Calculated properties

Compound, Symmetry, System, Theory, Remark, Result
K2HgGeSe4(100) surface, "I-42m, tetragonal", 4.0 Å thick, vdW-DF3-opt1, -, theoretical smallest direct gap 2.008 eV
AuN2Se, "P-1, triclinic", -, DFT-LDA, doubtful: it includes the strain energy of another functional's geometry, formation energy 0.0 eV per atom
NiPS(010) surface, "P2_1/c, monoclinic", 8.2 Å thick, r²SCAN, -, work function 5.4 eV
Hf2PdSi2, Immm, -, GGA-PBEsol, -, bulk modulus 173 GPa
Zr4PdAu, "P4/mmm, tetragonal", "neutral Pd vacancy defect (VPd), 24 atoms per supercell, pure elements as reference", HSE, doubtful: it includes the strain energy of another functional's geometry, formation energy 2.5 eV
Y3GaO, "Cmcm, orthorhombic", -, HSE, -, theoretical band gap 0.0 eV
LaZnAl(001) surface, "C2/m, monoclinic", 10.9 Å thick, DFT-LDA, doubtful: it includes the strain energy of another functional's geometry, surface energy 0.9 J/m²
Ca4Fe4P4C3N, "I4mm, tetragonal", -, r²SCAN, -, formation energy -0.5 eV per atom
In3PAs2, "P3m1, trigonal", "neutral In vacancy defect (VIn) (site 3 of 6), 48-site supercell", HISS, "doubtful: the moment doesn't fit the electron count, so bands are partly filled on this k-mesh", theoretical gap between filled and empty levels 0.000 eV; net spin moment of the cell 2 μB; largest spin moment on one atom 0.282 μB
HfRuPdGa, I-4m2, -, HSEsol, -, theoretical band gap 0.0 eV
WReO6, Amm2, "sheet, 1 layer", r2SCAN+rVV10, doubtful: it includes the strain energy of another functional's geometry, formation energy -1.8 eV per atom
LiAgAl2Se4, "I-42m, tetragonal", "neutral Ag-on-Al antisite defect (AgAl), 40 atoms per supercell, pure elements as reference", HSE, doubtful: it includes the strain energy of another functional's geometry, formation energy 4.2 eV
ZrTiNbN3(110) surface, "I4mm, tetragonal", 4.4 Å thick, WC, -, density of states within about 0.2 eV of the Fermi level 0.568 states/eV per atom
YS2, C2/m, -, MS0, doubtful: it includes the strain energy of another functional's geometry, formation energy -2.0 eV per atom
NbRu2RhAl2(110) surface, "P4mm, tetragonal", 8.6 Å thick, r²SCAN, -, density of states within about 0.2 eV of the Fermi level 0.547 states/eV per atom
Ba3Sr3Ca8, P-1, -, SCAN+rVV10, -, density of states within about 0.4 eV of the Fermi level 1.282 states/eV per atom
YAuIn, P-62m, "(10-10) surface, 6.6 Å film", HSE, -, work function 3.4 eV
Mg3PtAl3Ge2(10-10) surface, "P-62m, hexagonal", 17.5 Å thick, optB88-vdW, doubtful: it includes the strain energy of another functional's geometry, surface energy 0.9 J/m²
IrGeP(100) surface, "Pmn2_1, orthorhombic", 10.1 Å thick, HSE, -, surface energy 1.9 J/m²
MoMn2B4(100) surface, "Immm, orthorhombic", 6.0 Å thick, r²SCAN, doubtful: it includes the strain energy of another functional's geometry, surface energy 2.9 J/m²
GaAlSe3, -, "neutral Al-on-Ga antisite defect (AlGa) in a sheet, 60-site supercell", r2SCAN+D3(BJ)-ATM, -, theoretical widest gap near the Fermi level 2.545 eV; theoretical gap between filled and empty levels 2.545 eV
TiPdSi2, P4/mmm, -, GGA-PBEsol, -, density of states within about 0.4 eV of the Fermi level 0.517 states/eV per atom; shear modulus (Hill average) 24.20 GPa; Young's modulus (Hill average) 69.25 GPa; elastic constant C11 185.4 GPa; elastic constant C12 181.3 GPa; elastic constant C13 131.9 GPa
Ta6CrRu, "I4/mmm, tetragonal", -, MS-PBEl, -, density of states within about 0.2 eV of the Fermi level 0.627 states/eV per atom
IrPtGe4, -, "(110) film, roughly 8 angstroms thick", HSE, -, work function 4.9 eV